DFT results

crystal & case & method & remark & result \\
\hline
imidazole adsorbed on hydroxylated monoclinic HfO2(-111), with 2.3 terminal OH and 2.3 bridging OH per nm² & coverage 0.76 per nm², intact & r2SCAN+rVV10 & - & substrate deformation energy E_def,sub 0.27 eV; adsorbate contribution to the deformation energy 0.04 eV; interaction term of the adsorption energy, with adsorbate and surface in their deformed geometries -1.98 eV; dispersion component of the adsorption energy from the nonlocal correlation functional -0.33 eV \\
GeH4 adsorbed on the α-cristobalite SiO2 (101) surface (4.9 single silanols nm⁻²) & associative (non-dissociative) adsorption at 0.61 nm⁻² & r2SCAN+rVV10 & - & substrate deformation energy E_def,sub 0.01 eV; adsorbate contribution to the deformation energy 0.00 eV; interaction term of the adsorption energy, with adsorbate and surface in their deformed geometries -0.23 eV; dispersion component of the adsorption energy from the nonlocal correlation functional -0.13 eV; ΔE_ZPE on adsorption 0.03 eV; maximum harmonic frequency of the adsorbate 2190 cm-1 \\
MoF6 adsorbed on fluorinated rutile TiO2(110), with 5.2 terminal F and 5.2 bridging F per nm² & coverage 0.87 per nm², intact & r2SCAN+rVV10 & the surface is metastable, as it has a lower form & substrate deformation energy E_def,sub 0.00 eV; adsorbate contribution to the deformation energy 0.00 eV; interaction term of the adsorption energy, with adsorbate and surface in their deformed geometries -0.34 eV; dispersion component of the adsorption energy from the nonlocal correlation functional -0.25 eV \\
atomic Cl adsorbed on AlN(0001), with OH on three in four of the top Al atoms and H2O on the rest & 1.00/nm² coverage & r2SCAN+rVV10 & the slab has an unscreened polarization field; the surface is metastable, as it has a lower form; a bond of the surface opens & substrate deformation energy E_def,sub 0.39 eV; interaction term of the adsorption energy, with adsorbate and surface in their deformed geometries -1.21 eV; dispersion component of the adsorption energy from the nonlocal correlation functional -0.12 eV; ΔE_ZPE on adsorption 0.02 eV; maximum harmonic frequency of the adsorbate 178 cm-1 \\
adsorbed CO2 on hydroxylated alpha-Al2O3(0001), 15.3 bridging OH/nm² & associative (non-dissociative) adsorption at 0.73 nm⁻² & r2SCAN+rVV10 & - & substrate deformation energy E_def,sub 0.02 eV; adsorbate contribution to the deformation energy 0.02 eV; interaction term of the adsorption energy, with adsorbate and surface in their deformed geometries -0.45 eV; dispersion component of the adsorption energy from the nonlocal correlation functional -0.14 eV; ΔE_ZPE on adsorption 0.02 eV; maximum harmonic frequency of the adsorbate 2395 cm-1 \\
WOCl4/TiN(100) adsorption system with a bare substrate & associative (non-dissociative) adsorption at 0.86 nm⁻² & r2SCAN+rVV10 & - & substrate deformation energy E_def,sub 1.07 eV; adsorbate contribution to the deformation energy 2.97 eV; interaction term of the adsorption energy, with adsorbate and surface in their deformed geometries -9.13 eV; dispersion component of the adsorption energy from the nonlocal correlation functional -0.72 eV; ΔE_ZPE on adsorption 0.02 eV; maximum harmonic frequency of the adsorbate 760 cm-1 \\
trimethylaluminum (TMA) adsorbed on clean Pt(111) & associative (non-dissociative) adsorption at 0.94 nm⁻² & r2SCAN+rVV10 & at best metastable, as a reacted form is lower in r2SCAN+rVV10 & substrate deformation energy E_def,sub 0.07 eV; adsorbate contribution to the deformation energy 1.76 eV; interaction term of the adsorption energy, with adsorbate and surface in their deformed geometries -2.52 eV; dispersion component of the adsorption energy from the nonlocal correlation functional -0.43 eV \\
Ta(NMe2)5 adsorbed on bare cubic TaN(100), distorted & associative (non-dissociative) adsorption at 0.65 nm⁻² & r2SCAN+rVV10 & partly dissociated, with a bond stretched by over 18%; the thin slab distorts; the surface is metastable, as it has a lower form & substrate deformation energy E_def,sub 0.89 eV; adsorbate contribution to the deformation energy 3.83 eV; interaction term of the adsorption energy, with adsorbate and surface in their deformed geometries -7.66 eV; dispersion component of the adsorption energy from the nonlocal correlation functional -1.44 eV \\
CoCp(CO)2 adsorbed on a free sheet of graphene & associative (non-dissociative) adsorption at 0.77 nm⁻² & r2SCAN+rVV10 & - & substrate deformation energy E_def,sub 0.00 eV; adsorbate contribution to the deformation energy 0.00 eV; interaction term of the adsorption energy, with adsorbate and surface in their deformed geometries -0.53 eV; dispersion component of the adsorption energy from the nonlocal correlation functional -0.35 eV \\
adsorbed SiCl4 on a fluorinated wz-ZnO (10-10) surface carrying 11.9 F atoms per nm² & associative (non-dissociative) adsorption at 0.75 nm⁻² & r2SCAN+rVV10 & the surface is metastable, as it has a lower form; at best metastable, as a reacted form is lower in r2SCAN+rVV10 & substrate deformation energy E_def,sub 0.04 eV; adsorbate contribution to the deformation energy 0.00 eV; interaction term of the adsorption energy, with adsorbate and surface in their deformed geometries -0.58 eV; dispersion component of the adsorption energy from the nonlocal correlation functional -0.34 eV; ΔE_ZPE on adsorption 0.01 eV; maximum harmonic frequency of the adsorbate 618 cm-1 \\
Si2Cl6/Ge(100)-p(2×2), clean surface with buckled dimers & associative (non-dissociative) adsorption at 0.78 nm⁻² & r2SCAN+rVV10 & at best metastable, as a reacted form is lower in r2SCAN+rVV10 & substrate deformation energy E_def,sub 0.43 eV; adsorbate contribution to the deformation energy 2.47 eV; interaction term of the adsorption energy, with adsorbate and surface in their deformed geometries -3.59 eV; dispersion component of the adsorption energy from the nonlocal correlation functional -0.57 eV \\
BuSH adsorbed on bare Mo(110) & associative (non-dissociative) adsorption at 0.89 nm⁻² & r2SCAN+rVV10 & at best metastable, as a reacted form is lower in r2SCAN+rVV10 & substrate deformation energy E_def,sub 0.10 eV; adsorbate contribution to the deformation energy 0.06 eV; interaction term of the adsorption energy, with adsorbate and surface in their deformed geometries -2.21 eV; dispersion component of the adsorption energy from the nonlocal correlation functional -0.51 eV \\
HfF4 adsorbed on Co(0001), with a full layer of H in fcc hollows & coverage 1.19 per nm², intact & r2SCAN+rVV10 & - & substrate deformation energy E_def,sub 0.01 eV; adsorbate contribution to the deformation energy 0.06 eV; interaction term of the adsorption energy, with adsorbate and surface in their deformed geometries -0.49 eV; dispersion component of the adsorption energy from the nonlocal correlation functional -0.28 eV; ΔE_ZPE on adsorption 0.01 eV; maximum harmonic frequency of the adsorbate 676 cm-1 \\
HfI4 adsorbed on amorphous Si3N4 with 4.3 NH2 and 4.3 NH per nm² & associative (non-dissociative) adsorption at 0.86 nm⁻² & r2SCAN+rVV10 & one small patch, and a learned potential made the glass; the surface is metastable, as it has a lower form; at best metastable, as a reacted form is lower in r2SCAN+rVV10 & substrate deformation energy E_def,sub 0.91 eV; adsorbate contribution to the deformation energy 2.69 eV; interaction term of the adsorption energy, with adsorbate and surface in their deformed geometries -5.54 eV; dispersion component of the adsorption energy from the nonlocal correlation functional -0.75 eV; ΔE_ZPE on adsorption 0.02 eV; maximum harmonic frequency of the adsorbate 185 cm-1 \\
H2S adsorbed on bare GaP(110) & coverage 0.80 per nm², intact & r2SCAN+rVV10 & - & substrate deformation energy E_def,sub 0.18 eV; adsorbate contribution to the deformation energy 0.03 eV; interaction term of the adsorption energy, with adsorbate and surface in their deformed geometries -1.16 eV; dispersion component of the adsorption energy from the nonlocal correlation functional -0.17 eV; ΔE_ZPE on adsorption 0.06 eV; maximum harmonic frequency of the adsorbate 2276 cm-1 \\
atomic Br adsorbed on bare Rh(111) & coverage 1.01 per nm² & r2SCAN+rVV10 & - & substrate deformation energy E_def,sub 0.09 eV; interaction term of the adsorption energy, with adsorbate and surface in their deformed geometries -3.71 eV; dispersion component of the adsorption energy from the nonlocal correlation functional -0.25 eV; ΔE_ZPE on adsorption 0.02 eV; maximum harmonic frequency of the adsorbate 222 cm-1 \\